With r2SCAN, we obtain for Na3LiWO5 (P-1) a calculated band gap of 3.9 eV.